{"compound": "CuGa3As2Te2", "space_group": "P-4m2", "method": "the study of doping limits (r²SCAN+rVV10, against HSE06's band edges)", "n-type doping limit below the conduction-band bottom [eV]": 0.41, "p-type doping limit above the valence-band top [eV]": -0.41}
{"compound": "Zn2ZrON2", "space_group": "P63mc", "method": "the study of doping limits (r²SCAN, against HSE06's band edges)", "n-type doping limit below the conduction-band bottom [eV]": 0.83}
{"compound": "Li7CuHf4O12", "space_group": "P2", "method": "the study of doping limits (r²SCAN, against HSE06's band edges)", "n-type doping limit below the conduction-band bottom [eV]": 3.94}
{"compound": "CaTe", "space_group": "P63/mmc", "method": "the study of doping limits (r²SCAN+rVV10, against HSE06's band edges)", "n-type doping limit below the conduction-band bottom [eV]": -0.60, "p-type doping limit above the valence-band top [eV]": -0.05, "higher doping limit [eV]": -0.05}
{"compound": "Hg3ZnSe4", "space_group": "I-42m", "method": "the study of doping limits (r²SCAN+rVV10, against HSE06's band edges)", "n-type doping limit below the conduction-band bottom [eV]": -0.74, "p-type doping limit above the valence-band top [eV]": -0.13, "lower doping limit [eV]": -0.74}
{"compound": "Y4Ga2O9", "space_group": "P21/c", "method": "the study of doping limits (r²SCAN, against HSE06's band edges)", "n-type doping limit below the conduction-band bottom [eV]": 1.14, "p-type doping limit above the valence-band top [eV]": 1.28}
{"compound": "TiSi3O8", "space_group": "P2", "method": "the study of doping limits (r²SCAN, against HSE06's band edges)", "n-type doping limit below the conduction-band bottom [eV]": -0.20}
{"compound": "CuAlO2", "space_group": "P41212", "method": "the study of doping limits (r²SCAN, against HSE06's band edges)", "n-type doping limit below the conduction-band bottom [eV]": 1.81, "p-type doping limit above the valence-band top [eV]": -0.07}
{"compound": "SrCu2O2", "space_group": "I41/amd", "method": "the study of doping limits (r²SCAN, against HSE06's band edges)", "n-type doping limit below the conduction-band bottom [eV]": 1.65, "p-type doping limit above the valence-band top [eV]": -0.28}
{"compound": "BaHoCuS3", "space_group": "Cmcm", "method": "the study of doping limits (r²SCAN, against HSE06's band edges)", "n-type doping limit below the conduction-band bottom [eV]": 0.34, "p-type doping limit above the valence-band top [eV]": -0.42}
{"compound": "CdGe3O7", "space_group": "C2", "method": "the study of doping limits (r²SCAN, against HSE06's band edges)", "n-type doping limit below the conduction-band bottom [eV]": -0.43}
{"compound": "In2Ga3AlAs6", "space_group": "P21", "method": "the study of doping limits (r²SCAN+rVV10, against HSE06's band edges)", "n-type doping limit below the conduction-band bottom [eV]": -0.38, "p-type doping limit above the valence-band top [eV]": -0.79}
{"compound": "ZrTiNi2Ge2", "space_group": "P-4m2", "method": "the study of doping limits (r²SCAN, against HSE06's band edges)", "n-type doping limit below the conduction-band bottom [eV]": -0.82}
{"compound": "ordered GeSe0.75S0.25", "space_group": "Pm", "method": "the study of doping limits (r²SCAN+rVV10, against HSE06's band edges)", "n-type doping limit below the conduction-band bottom [eV]": 0.58, "p-type doping limit above the valence-band top [eV]": -0.37}
{"compound": "K2ZnSnO3", "space_group": "P213", "method": "the study of doping limits (r²SCAN, against HSE06's band edges)", "n-type doping limit below the conduction-band bottom [eV]": 0.82}
{"compound": "Ag2ZnSiSe4", "space_group": "I-4", "method": "the study of doping limits (r²SCAN, against HSE06's band edges)", "n-type doping limit below the conduction-band bottom [eV]": 0.73, "p-type doping limit above the valence-band top [eV]": 0.24, "higher doping limit [eV]": 0.73}
{"compound": "MoTeSe", "space_group": "Pnnm", "method": "the study of doping limits (r²SCAN+rVV10, against HSE06's band edges)", "n-type doping limit below the conduction-band bottom [eV]": -0.96}
{"compound": "Li6Nb2O7", "space_group": "P-1", "method": "the study of doping limits (r²SCAN, against HSE06's band edges)", "n-type doping limit below the conduction-band bottom [eV]": 0.57, "p-type doping limit above the valence-band top [eV]": 0.73}
{"compound": "ordered Ga0.5Al0.5P", "space_group": "R3m", "method": "the study of doping limits (r²SCAN, against HSE06's band edges)", "n-type doping limit below the conduction-band bottom [eV]": -0.45, "p-type doping limit above the valence-band top [eV]": -0.29, "higher doping limit [eV]": -0.29}
{"compound": "TiSi2O6", "space_group": "C2", "method": "the study of doping limits (r²SCAN, against HSE06's band edges)", "n-type doping limit below the conduction-band bottom [eV]": -0.34}
{"compound": "Cu2MgAl3PS5", "space_group": "P-4m2", "method": "the study of doping limits (r²SCAN, against HSE06's band edges)", "n-type doping limit below the conduction-band bottom [eV]": 1.21, "p-type doping limit above the valence-band top [eV]": 0.99, "lower doping limit [eV]": 0.99}
{"compound": "CdZnSn2O6", "space_group": "P-1", "method": "the study of doping limits (r²SCAN, against HSE06's band edges)", "n-type doping limit below the conduction-band bottom [eV]": -1.17, "p-type doping limit above the valence-band top [eV]": 1.72}
{"compound": "trigonal Te", "space_group": "P3121", "method": "the study of doping limits (r²SCAN+rVV10, against HSE06's band edges)", "n-type doping limit below the conduction-band bottom [eV]": -0.13, "p-type doping limit above the valence-band top [eV]": -0.62, "lower doping limit [eV]": -0.62}
{"compound": "Pr2SeS2", "space_group": "I-42d", "method": "the study of doping limits (r²SCAN, against HSE06's band edges)", "n-type doping limit below the conduction-band bottom [eV]": -0.34, "p-type doping limit above the valence-band top [eV]": 0.98}
{"compound": "ordered Ge0.25Si0.75", "space_group": "Pmma", "method": "the study of doping limits (r²SCAN+rVV10, against HSE06's band edges)", "n-type doping limit below the conduction-band bottom [eV]": -1.54, "p-type doping limit above the valence-band top [eV]": -1.49}
{"compound": "Bi4Ta3IO16", "space_group": "P1", "method": "the study of doping limits (r²SCAN+rVV10, against HSE06's band edges)", "n-type doping limit below the conduction-band bottom [eV]": 2.08}
{"compound": "KNbO2", "space_group": "P-62m", "method": "the study of doping limits (r²SCAN, against HSE06's band edges)", "n-type doping limit below the conduction-band bottom [eV]": 1.97}
{"compound": "CaYCuAs2", "space_group": "P63mc", "method": "the study of doping limits (r²SCAN, against HSE06's band edges)", "n-type doping limit below the conduction-band bottom [eV]": 0.20, "p-type doping limit above the valence-band top [eV]": -0.60}
{"compound": "RbKSnO3", "space_group": "C2/c", "method": "the study of doping limits (r²SCAN, against HSE06's band edges)", "n-type doping limit below the conduction-band bottom [eV]": -0.27, "p-type doping limit above the valence-band top [eV]": 0.65}
{"compound": "NaAlSe2", "space_group": "I4/mcm", "method": "the study of doping limits (r²SCAN+rVV10, against HSE06's band edges)", "n-type doping limit below the conduction-band bottom [eV]": 1.26}
{"compound": "Zn2OSe", "space_group": "I-42d", "method": "the study of doping limits (r²SCAN, against HSE06's band edges)", "n-type doping limit below the conduction-band bottom [eV]": -1.04, "p-type doping limit above the valence-band top [eV]": 0.03, "lower doping limit [eV]": -1.04}
{"compound": "(NH4)6Rb3TlMg9RuF30", "space_group": "P1", "method": "the study of doping limits (r²SCAN, against HSE06's band edges)", "n-type doping limit below the conduction-band bottom [eV]": 4.05}